First-principles data

gas-phase reaction GeH4 + HI → GeH3I + H2 by ωB97M-V//ωB97X-D3(BJ) → enthalpy change of the reaction at 298 K -60.9 kJ mol⁻¹, Gibbs free energy of reaction at 100 °C and 1 bar -57.3 kJ mol⁻¹, Gibbs free energy of reaction at 200 °C and 1 bar -56.7 kJ mol⁻¹, Gibbs free energy of reaction at 300 °C and 1 bar -56.3 kJ mol⁻¹, Gibbs free energy of reaction at 400 °C and 1 bar -56.1 kJ mol⁻¹
the gas-phase reaction Zr(MeCp)(OtBu)3 → Zr(MeCp)(OH)(OtBu)2 + Me2C=CH2 by ωB97M(2)//PBE0-D3(BJ) (remark: not checked against measurements) → reaction enthalpy ΔHr at T = 298 K 79.3 kJ mol⁻¹
gas-phase reaction AlF3 + HI → AlF2I + HF by PBE0-D3(BJ)//ωB97X-D3(BJ) → enthalpy change of the reaction at 298 K 28.1 kJ mol⁻¹
the gas-phase reaction WOF2 → WF2 + O by PBE0-D3(BJ) (remark: not checked against measurements; spin-orbit coupling is treated only roughly; a ground state's spin is unsure) → reaction enthalpy ΔrH at T = 298 K 726.2 kJ mol⁻¹, entropy change of the reaction at 298 K and 1 bar 122 J/(mol K)
gas-phase reaction Al(Me-amd)Cl2 → AlCl2 + Me-amd, Me-amd: N,N'-dimethylacetamidinate by r2SCAN+rVV10//PBE0-D3(BJ) (remark: not checked against measurements) → reaction enthalpy ΔrH at T = 298 K 491.5 kJ mol⁻¹
gas-phase abstraction Pt(MeCp)(CH3)3 + CH3 → Pt(MeCp)(CH2)(CH3)2 + CH4 by r2SCAN-D4//ωB97X-D3(BJ) (remark: the same calculation in ωB97M-V missed its lab check on transition metals' reaction enthalpies) → enthalpy change of the reaction at 298 K -25.2 kJ mol⁻¹
gas-phase reaction Si(iBu)F3 → SiHF3 + Me2C=CH2 by PBE0-D3(BJ) (remark: not checked against measurements) → reaction enthalpy ΔHr at T = 298 K 133.5 kJ mol⁻¹, ΔrS(298 K, 1 bar) 158 J/(mol K)
gas-phase reaction Al(EtCp)(CH3)2 → Al(cyclo[C(CH2CH2)CHCHCHCH])(CH3) + CH4 by ωB97M(2)//PBE0-D3(BJ) (remark: not checked against measurements) → reaction enthalpy ΔrH at T = 298 K 59.0 kJ mol⁻¹
gas-phase conversion of the N,N'-dimethylacetamidinate complex Ir(Me-amd)(CO) to IrH(Me-amd)(NH2)(CO) by oxidative addition of NH3, Me-amd: N,N'-dimethylacetamidinate by r2SCAN-D4//ωB97X-D3(BJ) (remark: the same calculation in ωB97M-V missed its lab check on transition metals' reaction enthalpies) → enthalpy change of the reaction at 298 K -141.3 kJ mol⁻¹
the gas-phase reaction vtms → Si(CH2)(CH3)(CHCH2) + CH4, vtms: vinyltrimethylsilane, SiC5H12 by optB88-vdW//PBE0-D3(BJ) (remark: not checked against measurements) → reaction enthalpy ΔrH at T = 298 K 185.8 kJ mol⁻¹
reaction NbF5(g) + SiH4(g) → Nb(SiH3)F4(g) + HF(g) by r2SCAN-D4//ωB97X-D3(BJ) (remark: not checked against measurements) → enthalpy change of the reaction at 298 K 170.1 kJ mol⁻¹
gas-phase reaction In(OEt)3 → InH(OEt)2 + MeCHO by ωB97M-V//PBE0-D3(BJ) (remark: not checked against measurements) → reaction enthalpy ΔHr at T = 298 K 68.6 kJ mol⁻¹, ΔGr at 298 K and 1 bar 19 kJ mol⁻¹, ΔGr at 500 K and 1 bar -18 kJ mol⁻¹, ΔGr at 700 K and 1 bar -56 kJ mol⁻¹
gas-phase reaction Al(C2H5)2(acac) → Al(C2H5)2 + acac, acac: acetylacetonate by ωB97M(2)//PBE0-D3(BJ) (remark: not checked against measurements) → reaction enthalpy ΔrH at T = 298 K 580.4 kJ mol⁻¹
gas-phase reaction As(NEt2)3 → AsH(NEt2)2 + EtN=CHMe by ωB97M(2)//PBE0-D3(BJ) (remark: not checked against measurements) → reaction enthalpy ΔHr at T = 298 K 79.6 kJ mol⁻¹
gas-phase reaction Al(CH3CH(CH2)CH3)F2 → AlF2 + CH3CH(CH2)CH3 by rev-vdW-DF2//PBE0-D3(BJ) (remark: not checked against measurements) → reaction enthalpy ΔrH at T = 298 K 314.5 kJ mol⁻¹
gas-phase reaction MoOBr → MoO + Br by PBE0-D3(BJ) (remark: not checked against measurements) → reaction enthalpy ΔrH at T = 298 K 397.9 kJ mol⁻¹, entropy change of the reaction at 298 K and 1 bar 105 J/(mol K)